First-principles data

When tetragonal CoRu3Pd4Si4 (I-42m, tetragonal) is calculated with r²SCAN (remark: doubtful: the cell and its end members may not have kept one structure), the energy relative to the composition-weighted average of CoPdSi and RuPdSi in their P4/nmm forms is -1.202 meV atom⁻¹.